{"formula": "α-cristobalite SiO2(101) with 4.9 F per square nanometre, onto which 0.6 HF per square nanometre were added", "case": "recoil ejection of H from the surface, kick along the outward normal to the H atom, which has 1 H-O bond to the surface and is outermost, 1.63 nm² cell at 0 K, one trajectory after a recoil of 6.58 eV", "xc": "r2SCAN molecular dynamics", "normal kinetic energy of the H atom at 1.6 fs [eV]": 4.62, "normal kinetic energy of the H atom at 3.65 fs [eV]": 2.01, "normal kinetic energy of the H atom at 6.97 fs [eV]": 0.80, "normal kinetic energy of the H atom at 11.71 fs [eV]": 0.40, "normal kinetic energy of the H atom at 17.71 fs [eV]": 0.29}